Simulation summary

Formula; Case; Method; Remark; Segregation-induced change in GB specific resistance [fΩ m²]; RA product [fΩ m²]; 1 − T̄ (T̄ = mean electron transmission probability) [%]; Specific Landauer conductance (per unit area) [×10¹⁵ S/m²]
Si at the Σ11 (332)[1-10] symmetric tilt grain boundary in bcc W; substituting for W, 1.06 solute atoms per nm²; LAK + Landauer transport; "the same calculation in r2SCAN missed its lab check on pure metals' clean boundaries; may not be converged"; -0.46; 1.76; 56.4; 0.3197